Simulation summary

* SiO2-covered Si(001) (model #3), O atom (bonded to 2 Si at 1.62 to 1.64 Å with an angle of 146°; 4.3 Å from the defect's centre; 0.5 Å into the amorphous SiO2 from the interface) at a Si vacancy with added 2 H (charge -1; spin moment 1 μB; 3.4 Å into the Si from the interface) in a stack: PBEsol ΔSCF on HSE06 geometries (remark: atoms' shifts narrowly missed their lab check; one small model of the interface) O 1s core-level shift in the initial-state approximation, with respect to the same atom in the absence of the defect -0.29 eV, final-state term of ΔEB(O 1s) relative to the same atom in the defect-free model 0.00 eV
* clean (0001) surface of hexagonal La2O3, surface O atom (bonded to 2 La, and to C of the adsorbate; 1.2 Å above the adsorbate-free surface's top heavy atom) beside reacted hexafluorobutadiene (split into 3 × F (on La) and C4F3 (on La and O)), coverage = 0.83/nm2: r2SCAN ΔSCF on r2SCAN+rVV10 geometries (remark: its lab check passed, but had no case like this; the substrate's O line converged slowly; other products may be lower) O 1s initial-state shift vs. the substrate line 2.31 eV
* (101) surface of α-cristobalite SiO2 with a single-silanol density of 4.9 nm⁻², O atom (in C3H9O4Si; bonded to O and Si; accepting an H bond from O) of the adsorbed product of the step O-SiHMe(OEt)* + O3 → O-SiMe(OEt)(OOOH)* (earlier: SiHMe(OEt)2 binds at O-H and loses OEt as EtOH), coverage = 0.61/nm2: r2SCAN ΔSCF on r2SCAN+rVV10 geometries (remark: its lab check passed, but had no case like this; the product may have lower forms) O 1s initial-state shift vs. the substrate line 1.41 eV
* non-crystalline HfO2 layer over a non-crystalline InGa3Zn2O8 underlayer, O atom (bonded to 1 Ga at 1.86 Å, 1 Hf at 2.08 Å and 1 In at 2.12 Å; 2.1 Å from the defect's centre; 1.8 Å into the amorphous InGa3Zn2O8 from the interface) at a Ga vacancy with added 3 H (charge +3; spin moment 1 μB; 2.4 Å into the amorphous InGa3Zn2O8 from the interface) in a stack: PBEsol ΔSCF on HSE06 geometries (remark: atoms' shifts narrowly missed their lab check; one small model of the interface; includes a wider rearrangement of the stack; an unsure alignment; atoms move off their sites) initial-state contribution to the O 1s core-level shift relative to the mean line position inside defect-free amorphous InGa3Zn2O8 0.63 eV, final-state contribution to the O 1s core-level shift relative to the mean line inside defect-free amorphous InGa3Zn2O8 0.01 eV
* non-crystalline Al2O3 layer over a non-crystalline In3GaZn2O8 underlayer, O atom (bonded to 1 W at 1.78 Å and 1 Zn at 2.15 Å with an angle of 102°; bonded to the added W; 6.3 Å into the amorphous In3GaZn2O8 from the other interface) at W on In's site with added H (charge +3; spin moment 1 μB; 7.0 Å into the amorphous In3GaZn2O8 from the interface) in a stack: PBEsol ΔSCF on HSE06 geometries (remark: atoms' shifts narrowly missed their lab check; one small model of the interface; includes a wider rearrangement of the stack) O 1s core-level shift in the initial-state approximation, with respect to the same atom in the absence of the defect 2.16 eV, final-state term of ΔEB(O 1s) relative to the same atom in the defect-free model -0.45 eV
* non-crystalline ZrO2 layer over a non-crystalline Al2O3 underlayer, O atom (bonded to 3 Zr at 2.02 to 2.12 Å; 2.7 Å from the defect's centre; 4.3 Å into the amorphous ZrO2 from the interface) at an O vacancy (charge +1; spin moment 1 μB; 5.6 Å into the amorphous ZrO2 from the interface) in a stack: PBEsol ΔSCF on HSE06 geometries (remark: atoms' shifts narrowly missed their lab check; one small model of the interface; includes a wider rearrangement of the stack) initial-state contribution to the O 1s core-level shift relative to the mean line position inside defect-free amorphous ZrO2 -0.11 eV, final-state contribution to the O 1s core-level shift relative to the mean line inside defect-free amorphous ZrO2 -0.04 eV